{"compound": "reaction Al(acac)(CH3)* → Al(acac)* + CH3* on Cu(111)", "system": "acac: acetylacetonate", "method": "rev-vdW-DF2", "r(Al···C) of the scissile bond in the transition structure [Å]": 2.98, "absolute value of the transition-state imaginary frequency, frozen slab [cm⁻¹]": 77, "net QTAIM charge on the adsorbate in the transition state [e]": 0.59, "ZPVE correction to the forward barrier height [eV]": -0.02}
{"compound": "reaction Al(Me-amd)(CH3)* → Al(Me-amd)* + CH3* on Ru(10-15)", "system": "Me-amd: N,N'-dimethylacetamidinate", "method": "rev-vdW-DF2", "r(Al···C) of the scissile bond in the transition structure [Å]": 2.55, "absolute value of the transition-state imaginary frequency, frozen slab [cm⁻¹]": 78, "net QTAIM charge on the adsorbate in the transition state [e]": 0.83, "ZPVE correction to the forward barrier height [eV]": -0.01}
{"compound": "Al(CH3)Cl2(a) → AlCl2(a) + CH3(a), NiAl(110), Al/Ni termination", "method": "rev-vdW-DF2", "r(Al···C) of the scissile bond in the transition structure [Å]": 2.90, "absolute value of the transition-state imaginary frequency, frozen slab [cm⁻¹]": 92, "net QTAIM charge on the adsorbate in the transition state [e]": -0.29, "ZPVE correction to the forward barrier height [eV]": -0.02}
{"compound": "reaction AlH2(EtCp)* → AlH2* + (EtCp)* on Al/Co-terminated CoAl(110)", "method": "rev-vdW-DF2", "remark": "the saddle has no imaginary mode on a rigid slab", "r(Al···C) of the scissile bond in the transition structure [Å]": 3.06, "net QTAIM charge on the adsorbate in the transition state [e]": -0.44, "ZPVE correction to the forward barrier height [eV]": -0.01}
{"compound": "the reaction Al(C2H5)3Br* → Al(C2H5)2Br* + C2H5* on Al/Sc-terminated Al3Sc(111)", "method": "rev-vdW-DF2", "remark": "DFT didn't follow the whole path", "r(Al···C) of the scissile bond in the transition structure [Å]": 2.19, "absolute value of the transition-state imaginary frequency, frozen slab [cm⁻¹]": 291, "net QTAIM charge on the adsorbate in the transition state [e]": -0.75, "ZPVE correction to the forward barrier height [eV]": -0.02}
{"compound": "the reaction AlCpCl* → AlCl* + (Cp)* on Al/Rh-terminated RhAl(110)", "method": "rev-vdW-DF2", "r(Al···C) of the scissile bond in the transition structure [Å]": 2.75, "absolute value of the transition-state imaginary frequency, frozen slab [cm⁻¹]": 137, "net QTAIM charge on the adsorbate in the transition state [e]": 0.43, "ZPVE correction to the forward barrier height [eV]": -0.02}
{"compound": "reaction Al(CH3CH(CH2)CH3)* → Al* + CH3CH(CH2)CH3* on Al-terminated θ-CuAl2(001)", "method": "rev-vdW-DF2", "remark": "the saddle has no imaginary mode on a rigid slab", "r(Al···C) of the scissile bond in the transition structure [Å]": 2.35, "net QTAIM charge on the adsorbate in the transition state [e]": -0.34, "ZPVE correction to the forward barrier height [eV]": -0.03}
{"compound": "formation of Al(N(CH3)2)* and (Cp)* from Al(N(CH3)2)(Cp)* on IrAl(110) with a terminating layer of Al and Ir atoms", "method": "rev-vdW-DF2", "r(Al···C) of the scissile bond in the transition structure [Å]": 2.85, "absolute value of the transition-state imaginary frequency, frozen slab [cm⁻¹]": 166, "net QTAIM charge on the adsorbate in the transition state [e]": 0.68, "ZPVE correction to the forward barrier height [eV]": -0.02}
{"compound": "the reaction Ti(N(CH3)2)2Cl* + AlH(CH3)2Cl* → Ti(N(CH3)2)2(CH3)Cl* + AlH(CH3)Cl* on Al-terminated Al3Ti(110)", "method": "rev-vdW-DF2", "r(Al···C) of the scissile bond in the transition structure [Å]": 2.22, "TS Ti···C distance (bond formation) [Å]": 3.56, "absolute value of the transition-state imaginary frequency, frozen slab [cm⁻¹]": 185, "net QTAIM charge on the adsorbate in the transition state [e]": -2.75, "ZPVE correction to the forward barrier height [eV]": 0.00}
{"compound": "reaction Al(EtCp)(CH3)2* → Al(CH3)2* + (EtCp)* on Al-terminated RuAl(100)", "method": "rev-vdW-DF2", "r(Al···C) of the scissile bond in the transition structure [Å]": 3.25, "absolute value of the transition-state imaginary frequency, frozen slab [cm⁻¹]": 37, "net QTAIM charge on the adsorbate in the transition state [e]": -1.57, "ZPVE correction to the forward barrier height [eV]": -0.03}
{"compound": "surface reaction Al(CH3O)(CH3)_ads → Al(CH3O)_ads + CH3_ads on Al3Ta(110), Al termination", "method": "rev-vdW-DF2", "r(Al···C) of the scissile bond in the transition structure [Å]": 2.55, "absolute value of the transition-state imaginary frequency, frozen slab [cm⁻¹]": 89, "net QTAIM charge on the adsorbate in the transition state [e]": -0.76, "ZPVE correction to the forward barrier height [eV]": -0.03}
{"compound": "Al(CH3)BrCl* → AlBrCl* + CH3* step on the Al-terminated (110) facet of γ-TiAl", "method": "rev-vdW-DF2", "r(Al···C) of the scissile bond in the transition structure [Å]": 2.69, "absolute value of the transition-state imaginary frequency, frozen slab [cm⁻¹]": 78, "net QTAIM charge on the adsorbate in the transition state [e]": -1.46, "ZPVE correction to the forward barrier height [eV]": -0.01}